Calculated properties

The initial uptake of HfCl4 after the inhibitor acetic acid (100 Pa; a layer with a one-molecule gap in each cell wherever it stays) on bare Cu(111) versus amorphous Al2O3 with 7.2 OH per nm² (precursor at 10 Pa) was studied in transition-state theory on optB88-vdW//r²SCAN+rVV10 (no better than guessing on published processes) (remark: r2SCAN+rVV10 missed its lab check on sticking probabilities; first steps on ideal surfaces, not a film's selectivity; one patch of a glass that a learned potential made; the slab has a lower form; this approach missed its lab check on selectivity; uptake on Al2O3 is rough; uptake on Cu(111) is rough), where its orders of magnitude by which uptake on Cu(111) is faster than on Al2O3 at 150 °C equals 0.0.